Calculated properties

tetragonal Cr2YSi2(001) in No. 139, a half-occupied layer of Y termination above Si by r²SCAN -> mean of the two principal surface stresses (tension positive) 0.8 N/m
MgAl2 in I41/amd, (103) surface, ending in MgAl2 over MgAl2, pattern: 2 of 2 that end so by r²SCAN -> mean of the two principal surface stresses (tension positive) 0.9 N/m
cubic PdYb(110) in No. 221, PdYb termination above PdYb by r²SCAN -> mean of the two principal surface stresses (tension positive) 1.0 N/m
rhombohedral Fe6ScGe4(0001) in No. 166, Ge termination above 3 Fe by r²SCAN -> mean of the two principal surface stresses (tension positive) 3.6 N/m
tetragonal BeZn4S5(001) in No. 119, a half-occupied layer of Be termination above S by r²SCAN -> mean of the two principal surface stresses (tension positive) -1.2 N/m
antiperovskite NiFe3N(110), a half-occupied layer of Fe termination above FeNiN by r²SCAN -> mean of the two principal surface stresses (tension positive) 0.9 N/m
monoclinic As2TeSe2(001) in No. 12, As termination above Se and Te by r2SCAN+rVV10 -> mean of the two principal surface stresses (tension positive) 0.2 N/m
tetragonal GaIrSr(001) in No. 129, Sr termination above Ga by r²SCAN -> mean of the two principal surface stresses (tension positive) 0.5 N/m
rhombohedral VNaSe2(10-14) in No. 166, Se termination above NaV by r²SCAN -> mean of the two principal surface stresses (tension positive) 1.1 N/m
triclinic C6H18MnN4Se3Sn(001) in No. 2, H termination above 2 H by r2SCAN+rVV10 -> mean of the two principal surface stresses (tension positive) 0.0 N/m
monoclinic Na3GeTe3(100) in No. 14, Na termination above Te by r2SCAN+rVV10 -> mean of the two principal surface stresses (tension positive) 0.3 N/m
orthorhombic V3SiC(102) in No. 62, Si termination above V by r²SCAN -> mean of the two principal surface stresses (tension positive) 2.3 N/m
monoclinic Al2Sr3Ge4(001) in No. 12, Ge termination above Al by r²SCAN -> mean of the two principal surface stresses (tension positive) 0.8 N/m
orthorhombic IrGd3(001) in No. 62, 2 Gd termination above Gd by r²SCAN -> mean of the two principal surface stresses (tension positive) 1.3 N/m
monoclinic InNaI4(010) in No. 14, 2 I (out of 3 I) termination above I, In, I (out of 3 I) and 2 Na by r2SCAN+rVV10 -> mean of the two principal surface stresses (tension positive) 0.0 N/m
rhombohedral Ga3Ni4Mn(10-11) in No. 166, a half-occupied layer of Ga termination above Ni, Ga, Ni and Mn by r²SCAN -> mean of the two principal surface stresses (tension positive) 2.3 N/m
Ca2CoRhO6 in P-1, (010) surface, ending in half a plane of Co over O by r²SCAN -> mean of the two principal surface stresses (tension positive) -1.2 N/m
tetragonal IrCaSi3(100) in No. 107, IrCaSi3 termination above IrCaSi3 by r²SCAN -> mean of the two principal surface stresses (tension positive) 1.5 N/m
rhombohedral Sb(10-11) in No. 166, Sb termination above Sb by r2SCAN+rVV10 -> mean of the two principal surface stresses (tension positive) 2.5 N/m
orthorhombic Sn4Au4Sr3(010) in No. 71, Sn4Au4Sr3 termination above Sn4Au4Sr3 by r²SCAN -> mean of the two principal surface stresses (tension positive) 0.7 N/m
orthorhombic AgTlTe(001) in No. 62, Tl termination above Te by r2SCAN+rVV10 -> mean of the two principal surface stresses (tension positive) 0.8 N/m
orthorhombic VBiCaO5(010) in No. 61, Bi termination above O by r²SCAN -> mean of the two principal surface stresses (tension positive) 0.4 N/m
monoclinic KH3S2O8(011) in No. 14, 2 O termination above H by r²SCAN -> mean of the two principal surface stresses (tension positive) 0.0 N/m
rhombohedral MgMnC2O6(01-12) in No. 148, a half-occupied layer of C2O2 termination above 2 O by r2SCAN+U -> mean of the two principal surface stresses (tension positive) 1.0 N/m
tetragonal BiOSe(101) in No. 139, Bi termination above O by r²SCAN -> mean of the two principal surface stresses (tension positive) 1.3 N/m
orthorhombic In5Y3(111) in No. 63, Y termination above Y and 2 In by r²SCAN -> mean of the two principal surface stresses (tension positive) 1.3 N/m
hexagonal K2SiF6(10-10), a half-occupied layer of K termination above F by r²SCAN -> mean of the two principal surface stresses (tension positive) -0.3 N/m
tetragonal VGdO4(001) in No. 88, 2 O termination above GdV by r²SCAN -> mean of the two principal surface stresses (tension positive) 1.7 N/m
orthorhombic AlPdPt2(111) in No. 69, Pd termination above PtAl by r²SCAN -> mean of the two principal surface stresses (tension positive) 2.4 N/m
tetragonal Fe2CaSi2(103) in No. 139, Fe termination above Si by r²SCAN -> mean of the two principal surface stresses (tension positive) -0.2 N/m
monoclinic IrMgP(100) in No. 14, MgP termination above Ir by r²SCAN -> mean of the two principal surface stresses (tension positive) 1.9 N/m
orthorhombic VAs(010) in No. 63, As termination above 2 V by r²SCAN -> mean of the two principal surface stresses (tension positive) 0.5 N/m